Within HSE06, Pb3CdSnS5 (#160) (+0.5% uniaxial strain along [0001]) is found to have a calculated smallest valence-to-conduction band gap at the same k-point of 0.787 eV, an E_strained − E_unstrained of 0.119 meV/atom and a σ (uniaxial, tension positive) of 0.314 GPa.
Within PBEsol, Hf3TiGe2 (#42) is found to have a heat of formation of -0.68 eV atom⁻¹.
B2NP (#156) was studied in PBEsol, where its Voigt–Reuss–Hill shear modulus equals 192.8 GPa, its Hill-averaged Young's modulus equals 449.4 GPa, its second-order elastic constant C11 equals 469.0 GPa, its second-order elastic constant C12 equals 92.85 GPa, its second-order elastic constant C13 equals 61.10 GPa and its second-order elastic constant C33 equals 665.0 GPa.
Within r2SCAN, Ta8AlGaGe2 (#89) (-1.2% biaxial strain in the (001) plane) is found to have a lowest zone-centre optic mode frequency (negative when imaginary) of 95.98 cm⁻¹.
Within GW (G₀W₀@HSE06), BiTaO4 (bismuth tantalate) (#88) is found to have a calculated bandgap energy of 4.86 eV. Measurements on BiTaO4 (phase not stated) find a band gap of 2.7 eV.
Ba3Lu2O7 (#139) (+2% biaxial strain in the (110) plane) was studied in r2SCAN, where its calculated bandgap energy equals 0.00 eV.
Within r2SCAN, HfMoV4 (#216) is found to have a near-Fermi-level density of states (DOS, window half-width ≈ 0.2 eV) of 1.593 states/eV per atom.
Pt3Rh (Pm-3m) (at 2 GPa) was studied in vdW-DF-C09, where its near-Fermi-level density of states (DOS, window half-width ≈ 0.2 eV) equals 1.801 states/eV per atom.
ZrN (zirconium nitride) (#194) was studied in r2SCAN, where its heat of formation equals -1.95 eV atom⁻¹. Measurements on ZrN (Fm-3m) find a formation enthalpy of -87 kcal/mol, or -1.89 eV/atom (298 K).
Ga2Al3As3Sb2 (#44) (+3% biaxial strain in the (001) plane) was studied in r2SCAN, where its lowest zone-centre optic mode frequency (negative when imaginary) equals 57.19 cm⁻¹.
Within DD-RSH-CAM, WTe2 (tungsten ditelluride) (#160) (+3% biaxial strain in the (0001) plane) is found to have a calculated bandgap energy of 0.79 eV. Experimentally, WTe2 (1T', 6-layer polytype) has a band gap of 0.06 eV (quantum spin Hall monolayer on bilayer graphene/6H-SiC, ARPES).
Within r²SCAN+D3(BJ), KNa2InCl6 (R-3) is found to have a calculated bandgap energy of 4.39 eV.